Simulation summary

| crystal | space group | functional | unit-cell parameter a [Å] | crystal density [g/cm^3] | mean nearest-neighbour distance [Å] |
|---|---|---|---|---|---|
| ordered Cs<sub>0.5</sub>Rb<sub>0.5</sub>TlCl<sub>3</sub> | No. 216 | r²SCAN | 11.13 | 4.046 | 2.906 |